Crystal & Symmetry & Method & Electron effective mass m* [m_e] \\
\hline
C$_{26}$H$_{26}$Br$_2$N$_2$Se$_3$ & P$\bar{1}$, #2 & PBEsol+D3(BJ) & 1.68 \\